Simulation summary

monoclinic YBi₃S₆ (space group P2₁/m); r2SCAN+rVV10; shear modulus: 19 GPa; Young's modulus: 50 GPa
K2CuVTe4 (space group Fddd); r2SCAN; shear modulus: 7 GPa; Young's modulus: 19 GPa